h-TiAl₂ by optB88-vdW -> density of states within about 0.2 eV of the Fermi energy 0.439 states/eV per atom